Crystal & Case & Theory & Bader charge of the reacting Ta atom at the transition state [e] & Bader charge of the reacting Si atom at the transition state [e] & Bader charge of the reacting Cl atom at the transition state [e] \\
\hline
clean Ta(110) & reaction SiH2Cl* → SiH2* + Cl* (further dissociation; following SiH2Cl2 → SiH2Cl* + Cl*; the grafted Si is bonded to three Ta of the surface), in-plane supercell area 1.23 nm² & r2SCAN+rVV10 & 0.20 & 1.29 & -0.77 \\